Ir(cod) adsorbed on Al/Ir-terminated IrAl(110) (cod: 1,5-cyclooctadiene) was studied in rev-vdW-DF2, where its d(Ir_ads–Al_surf), shortest equals 2.43 angstrom, its shortest adsorbate-surface Ir-Ir bond length equals 2.81 angstrom, its maximum Ir-C bond length within the adsorbate equals 2.22 angstrom and its length of the longest C-C bond within the adsorbed species equals 1.54 angstrom.

Within rev-vdW-DF2, Ir(C2H4)2(acac) adsorbed on Ir(211) precovered with 4.4 Al per nm² (1.82 nm² cell, acac: acetylacetonate) (remark: an adsorbed state may be short-lived) is found to have a d(Ir_ads–Al_surf), shortest of 2.55 angstrom, a shortest adsorbate-surface Ir-Ir bond length of 3.04 angstrom, a d(C_ads–Ir_surf), shortest of 2.19 angstrom, a d(C_ads–Al_surf), shortest of 2.45 angstrom, a d(O_ads–Al_surf), shortest of 1.81 angstrom and a maximum Ir-C bond length within the adsorbate of 2.17 angstrom.